Crystal, System, Functional, Remark, Result
"originally adsorbate-free bixbyite In2O3(111) following oxygen-to-fluorine exchange (0.6 O removed per nm², 2 F added per O removed)", "reaction O(surface) + 2 HF(g) → 2 F(surface) + H2O(g), 1.78 nm^2 surface supercell", RPBE//r2SCAN+rVV10, not checked against measurements, mean energy change of the reaction on going from zero to this coverage -1.74 eV
the gas-phase dissociation BCl3(thf) → BCl3 + THF, thf: tetrahydrofuran, ωB97M-V//ωB97X-D3(BJ), not checked against measurements, BDE at 0 K 0.78 eV
SiO2 on Si(001) (model 3), mean line of the regular Si atoms inside the amorphous SiO2 in a stack, HSE06 ΔSCF, one small model of the interface; includes this model's interface dipole, "Si 2p binding energy relative to the Si valence band maximum, calibrated to one measured line 103.33 eV"
a-InGaZnO4, "Zn atom (bonded to 4 O; 3.58 Å from the defect) at an O vacancy (charge +2; the missing O was bonded to 1 In, 1 Ga and 2 Zn; nearest metals Ga at 2.0 Å, Zn at 2.1 Å, Zn at 2.2 Å, In at 2.4 Å and Ga at 3.5 Å)", HSE06 on r2SCAN geometries, such values missed their lab check; a learned potential made the glass, ⁶⁷Zn NQCC (C_Q) 33.8 MHz